LDA run on SnGeS2 (Pmn21, No. 31) finished: volume = 21.0 Å³ per atom
PBE run on BaCaTi2O6 (P4mm) finished: volume = 13.1 Å³ per atom